DFT results

When the B_{Si} defect in quartz (SiO2) [P3221] (charge 0, spin 1/2, about C1 symmetry, nucleus: Si with 4 O at 1.60 to 1.66 Å, 1.66 Å from the atom with the most spin) is calculated with DD-PBE0 on HSE06 geometries, the atomic spin population (Voronoi partitioning) is -0.001 electrons.
When Cl on C's site next to a vacancy of C in 4H-SiC [P63mc] (4H polytype, charge +2, spin 1/2, on the quasi-cubic site of C and the quasi-cubic site of C, about C1 symmetry, nucleus: Si with 3 C at 1.87 to 1.90 Å and 1 Si at 2.65 Å, with the most spin) is calculated with r2SCAN on HSE06 geometries, the atomic spin population (Voronoi partitioning) is 0.246 electrons.
When the H_{i}-C_{Si} associate in c-Si (charge 0, spin 1/2, about C3v symmetry, nucleus: Si with 4 Si at 2.31 to 2.35 Å, 2.31 Å from the atom with the most spin, mean of 3 alike) is calculated with r2SCAN on HSE06 geometries, the atomic spin population (Voronoi partitioning) is 0.013 electrons.
When Ge on Si's site in beta-Si3N4 [P63/m] (charge -1, spin 1/2, about Cs symmetry, nucleus: Si with 4 N at 1.70 to 1.75 Å, 3.15 Å from the atom with the most spin) is calculated with r2SCAN on HSE06 geometries (remark: this charge is never the stable one), the atomic spin population (Voronoi partitioning) is 0.009 electrons.
When In on Hf's site in monoclinic HfO2 [P21/c] (charge 0, spin 1/2, about C1 symmetry, nucleus: Hf with 7 O at 2.03 to 2.27 Å, 4.68 Å from the atom with the most spin) is calculated with HSE06 hybrid DFT (remark: a lower, rearranged state exists), the atomic spin population (Voronoi partitioning) is 0.002 electrons and the d-projected spin magnetization within the atom's PAW sphere is 0.001 electrons.
We ran DD-PBE0 on HSE06 geometries on a vacancy of O next to interstitial H in Si2N2O [Cmc21] (charge -2, spin 1/2, about C1 symmetry, nucleus: Si with 1 O at 1.65 Å and 3 N at 1.69 to 1.76 Å, 3.4 Å from the atom with the most spin) and found that its atomic spin population (Voronoi partitioning) is 0.007 electrons.